| Compound | Space group | Case | Theory | Remark | Specific surface energy [J/m^2] |
|---|---|---|---|---|---|
| (211) Cu2 Rh1 Zr1 surface | Pmmn, No. 59 | - | r²SCAN+rVV10 | - | 2.24 |
| AgCu2SbSe4 | I-42m | (001) surface | r²SCAN | - | 0.29 |
| Ca2ScTaO6 | P21/c | (010) surface | r²SCAN | - | 1.42 |
| (105) Co1 Ga1 Mn1 surface | I4mm, No. 107 | - | r²SCAN | - | 1.77 |
| Sr4V4O11 | C2 | (20-1) surface | r²SCAN | may be polar | 1.10 |
| (101̄1) Cr1 Nb1 Si1 surface | P6̄2m, No. 189 | - | r²SCAN | - | 2.47 |
| (110) As1 Cu1 K2 surface | Cmcm, No. 63 | - | r²SCAN+rVV10 | - | 0.48 |
| (110) Ga1 O9 Ta3 surface | Pmc2₁, No. 26 | - | r²SCAN | - | 0.94 |
| Ni3RhZn4 | Pmmm | (001) surface, no spin | r²SCAN | - | 1.86 |
| (100) Ga5 O12 Sc3 surface | Ia3̄d, No. 230 | - | r²SCAN | may be polar | 1.98 |
| (101̄2) Ca1 Cd7 O8 surface | P6̄m2, No. 187 | - | r²SCAN | - | 0.96 |
| (112̄0) Cr1 Se5 Sr3 surface | P6₃/mcm, No. 193 | - | r²SCAN | - | 0.54 |
| (110) Ag1 Cu4 Sr1 surface | Cmmm, No. 65 | - | r²SCAN | - | 1.09 |
| (311) Al1 Mo4 S8 surface | F4̄3m, No. 216 | - | r²SCAN | - | 0.76 |
| (100) chalcopyrite AgInTe₂ surface | - | - | r²SCAN+rVV10 | perhaps lowered by a distortion | 0.46 |
| (100) Mn1 Se4 Zr2 surface | C2/m, No. 12 | - | r²SCAN | - | 0.52 |